Computed values

Crystal & Space group & Functional & Result \\
\hline
CrS$_4$Zr$_2$ & #12 & r2SCAN & cell volume per atom 19.3 A^3/atom \\
AlCu$_5$Zr$_2$ & #55 & r2SCAN & average Bader volume per Zr atom 14.9 Å^3; average Bader volume per Cu atom 16.0 Å^3; average Bader volume per Al atom 7.9 Å^3 \\